First-principles data

DFT (r2SCAN) predicts that Ti3Re2Pt(103) surface in P4/mmm has a surface energy of 2.74 J/m².

DFT (r2SCAN) predicts that Fe2Ni9Cu(100) surface in P4/mmm has a surface energy of 2.53 J/m².

DFT (r2SCAN) predicts that the (110) surface of Rh5Pt4 in I4/mmm has a surface energy of 2.31 J/m².

DFT (r2SCAN) predicts that Ta2W5(10-14) surface in R-3m has a surface energy of 3.65 J/m².

DFT (r2SCAN) gives LiAg7(112) surface in P4/mmm a surface energy of 0.88 J/m².

r2SCAN+rVV10 predicts that Zn2Sn2SbAs3(20-1) surface in C2 (remark: may be polar) has a surface energy of 0.83 J/m².

DFT (r2SCAN) predicts that the (10-17) surface of AgCrSe2 in R3m has a surface energy of 0.54 J/m².

DFT (r2SCAN) gives CoSn(11-20) surface in P63/mmc a surface energy of 1.31 J/m².

optB86b-vdW predicts that the (001) surface of ScTiSe4 in P2/m has a surface energy of 0.24 J/m².

DFT (r2SCAN) gives the (100) surface of CaNiAl4 in Cmcm (no spin) a surface energy of 1.34 J/m².

r2SCAN+rVV10 gives the (225) surface of Hg3InI4 in Cmcm (remark: perhaps lowered by a distortion) a surface energy of 0.22 J/m².

r2SCAN+rVV10 predicts that NaCl-type indium(II) telluride(100) surface has a surface energy of 0.38 J/m².

DFT (r2SCAN) predicts that Bi3Nb12VO36(100) surface in P1 has a surface energy of 0.76 J/m².

DFT (r2SCAN) predicts that YIn2Pb(001) surface in P4/mmm has a surface energy of 0.69 J/m².

DFT (r2SCAN) predicts that the (001) surface of TiTa4W3 in Pmmm has a surface energy of 2.77 J/m².

r2SCAN+rVV10 predicts that the (10-13) surface of Ba2Ga3Ge in P-6m2 has a surface energy of 0.85 J/m².

DFT (r2SCAN) gives Co4Pt(101) surface in I4/m a surface energy of 2.25 J/m².

r2SCAN+rVV10 gives Li4CuAgGe2(112) surface in I-42d a surface energy of 0.92 J/m².

DFT (LDA) gives the (11-22) face of yttrium hexacyanocobaltate(III) (YCo(CN)6) in P63/mmc (treated as non-magnetic) (remark: may be polar) a surface energy of 0.74 J/m².

DFT (r2SCAN) predicts that Sm2CoGa8(112) surface in P4/mmm (treated as non-magnetic) has a surface energy of 1.04 J/m².

r2SCAN+rVV10 gives monoclinic Ba2BiTaO6(110) surface (remark: perhaps lowered by a distortion) a surface energy of 0.85 J/m².

DFT (r2SCAN) gives Al5As3Se3(121) surface in Pmm2 a surface energy of 0.79 J/m².

DFT (r2SCAN) predicts that Ag2CdGeTe2Se2(11-1) surface in C2 has a surface energy of 0.25 J/m².

r2SCAN+rVV10 gives Dy3Sb2Se(103) surface in Immm a surface energy of 0.74 J/m².